Simulation summary

| Formula | Space group | System | Method | Remark | Distance between the Ga-O neighbours that the load stretches most (at 9% tensile strain) [Å] | Distance between the Ga-O neighbours that the load stretches most (at 12% tensile strain) [Å] | Distance between the Ga-O neighbours that the load stretches most (at 15% tensile strain) [Å] | Distance between the Ga-O neighbours that the load stretches most (at 18% tensile strain) [Å] | Distance between the Ga-O neighbours that the load stretches most (at 21% tensile strain) [Å] | Distance between the Ga-O neighbours that the load stretches most (at 24% tensile strain) [Å] |
|---|---|---|---|---|---|---|---|---|---|---|
| Ga<sub>2</sub>O<sub>3</sub> | C2/m, No. 12 | isostructural with β-Ga2O3, b < c < a setting, β = 104°, uniaxial deformation normal to (010) without Poisson relaxation | r2SCAN meta-GGA | past the first instability in r2SCAN | 2.238 | 2.304 | 2.383 | 2.476 | 2.593 | 2.718 |